Simulation summary

compound; system; method; remark; isotropic ¹¹B hyperfine coupling constant [MHz]; b(¹¹B) (A∥ = a + 2b) [MHz]; N↑ − N↓ in the atom's Voronoi cell [electrons]
c-BN; substitutional manganese impurity at the boron site, charge 0, spin 2, about D2d symmetry, nucleus: B with 4 N at 1.54 to 1.58 Å, 2.6 Å from the atom with the most spin, mean of 8 alike; PBEsol on HSE06 geometries; the ground state is unsure; 3.83; 1.32; 0.018